1. wurtzite AlN, vacancy–Zr defect pair (V_Al–Zr_Al), charge 0, spin 1, about Cs symmetry: PBEsol on HSE06 geometries net spin on all the Al atoms 0.04 electrons, net spin on all the N atoms 1.95 electrons, net spin on all the Zr atoms 0.01 electrons
2. theta-Al2O3, vacancy–Hf defect pair (V_Al–Hf_Al), charge +1, spin 3/2, on the Al site with 4 O at a mean 1.77 Å and the Al site with 4 O at a mean 1.77 Å, about Cs symmetry: DFT-HSE06 (remark: the ground state is unsure) net spin on all the Al atoms -0.04 electrons, net spin on all the Hf atoms -0.01 electrons, net spin on all the O atoms 3.04 electrons